hexagonal Ru5Ir (P-6m2), under uniaxial strain of +0.8% in the [1-100] direction by MACE-MPA-0 (machine-learned potential) => strain energy 1.616 meV per atom, uniaxial tensile stress (negative in compression) 4.605 GPa
tetragonal SnPb2Ge3 (I-4m2), uniaxial strain ∥ [100]: +4.5%, transverse dimensions constant by PET-MAD-S 1.6 (machine-learned potential) => strain energy 14.65 meV per atom, uniaxial tensile stress (negative in compression) 3.344 GPa
rhombohedral Ga4PAs2Sb (R3m), biaxially strained by +3% in the (0001) plane by DFT (PBEsol) => strain energy 17.71 meV per atom, average in-plane stress (σxx + σyy)/2 (tensile > 0) 3.929 GPa
hexagonal La2O3 (P6/mmm), biaxially strained by -2% in the (0001) plane by DFT (r2SCAN) => strain energy 10.57 meV per atom, average in-plane stress (σxx + σyy)/2 (tensile > 0) -3.571 GPa
orthorhombic SnSiO4 (Cmmm), under uniaxial strain of +0.5% in the [001] direction by DFT (PBE) => strain energy 0.245 meV per atom, uniaxial tensile stress (negative in compression) 1.702 GPa
tetragonal KTi2CP (P4mm), biaxially strained by -1.5% in the (110) plane by DFT (PBEsol) => strain energy 3.604 meV per atom, average in-plane stress (σxx + σyy)/2 (tensile > 0) -1.829 GPa
GaTe, sheet, +4% uniaxial strain in its plane, at right angles to a shortest lattice vector, other dimensions held by PBEsol+D3 (remark: doubtful: it includes the strain energy of another functional's geometry) => strain energy 10.89 meV per atom
wurtzite InSb (P63mc), (0001)-plane biaxial strain: +2%, cell clamped out of plane by DFT (LDA) => strain energy 8.751 meV per atom, average in-plane stress (σxx + σyy)/2 (tensile > 0) 2.016 GPa